Computed values

Compound	Space group	System	Functional	Result
monoclinic rubidium indium sulfide RbIn3S5	P2/m	-	HSE06	calculated band gap 2.11 eV
tetragonal As1 Si1 Ta1	P4/nmm	-	the Boltzmann equation for a metal (on r2SCAN's electron-phonon coupling, with PBEsol's spin-orbit correction)	mean free path of electrons at 300 K in r2SCAN, with any correction for spin-orbit coupling 7.3 nm; phonon-limited resistivity at 300 K in r2SCAN, with any correction for spin-orbit coupling 61.22 μΩ cm; resistivity at 300 K of a square wire 8 nm wide in r2SCAN, with any correction for spin-orbit coupling 108.9 μΩ cm; Drude lifetime of the electrons at 300 K in r2SCAN, with any correction for spin-orbit coupling 16.1 fs; ratio of the highest to the lowest resistivity by direction 1.13; phonon-limited resistivity at 300 K along the best direction 58.83 μΩ cm
Ca2AgCoN2	Pmmm	-	r2SCAN	free path beyond which half of the heat is carried at 300 K by the Boltzmann equation in r2SCAN 8.5 nm; share of the heat-carrying phonons' scattering that is by four-phonon collisions at 300 K by the Boltzmann equation in r2SCAN 18.3 %
monoclinic tantalum telluride Ta2Te3	C2/m	-	r2SCAN+rVV10	bulk modulus 43 GPa
CuV2O6	P-1	-	r2SCAN+U with independent particles and r2SCAN+U's gap, at long wavelengths	long-wave birefringence by independent particles 0.349; long-wave refractive index by independent particles 2.46
tetragonal Cu1 Fe1 O3 S1 Sr2 (001)	P4/nmm	-	r2SCAN	surface energy 0.75 J/m²
rhombohedral aluminum sulfide AlS	R3m	temperature: 476	r2SCAN+D4	lattice thermal conductivity in its best direction at 476 K by the Boltzmann equation in r2SCAN 34.45 W/(m K); mean lattice thermal conductivity with one isotope of each element at 476 K by the Boltzmann equation in r2SCAN 23.69 W/(m K); share of the heat-carrying phonons' scattering that is by four-phonon collisions at 476 K by the Boltzmann equation in r2SCAN 16.2 %; free path beyond which half of the heat is carried at 476 K by the Boltzmann equation in r2SCAN 64.8 nm; lattice thermal conductivity along a at 476 K by the Boltzmann equation in r2SCAN 34.45 W/(m K); lattice thermal conductivity along b at 476 K by the Boltzmann equation in r2SCAN 34.45 W/(m K)
orthorhombic Ba2 Ge1 O4	Pnma	-	r2SCAN0	electronic permittivity 3.22; lowest optical vibration at Γ -8 cm⁻¹; highest vibration at Γ, with the longitudinal shift 838 cm⁻¹